Computed values

Task: estimate the r²SCAN with spin–orbit coupling result for holes in Ag2HgSnSe2S2 (Fmm2) (remark: The undoped crystal's own electrons and holes change the coefficient by 10 μV/K or more up to 10¹⁹ per cm³ at 300 K, up to 10²⁰ at 600 K and up to 10²⁰ at 900 K, and the second set's often at heavier doping and lower temperature too. Those values, of which some even have their sign reversed, hang on the gap, and on giving electrons and holes the same relaxation time. r2SCAN usually makes a gap too narrow. HSE06 gives these bands a gap of 0.59 eV).
Answer: Seebeck coefficient at 600 K (doping 1e+18 per cm³) -49 μV/K, Seebeck coefficient at 600 K (doping 1e+19 per cm³) 76 μV/K, Seebeck coefficient at 600 K (doping 1e+20 per cm³) 242 μV/K and Seebeck coefficient at 600 K (doping 1e+21 per cm³) 130 μV/K

Task: estimate the HSE06 with spin–orbit coupling result for conduction-band electrons in Cu1 In1 S2 (R3m, no. 160).
Answer: Seebeck coefficient at 600 K (doping 1e+18 per cm³) -41 μV/K, Seebeck coefficient at 600 K (doping 1e+19 per cm³) -72 μV/K and Seebeck coefficient at 600 K (doping 1e+20 per cm³) -61 μV/K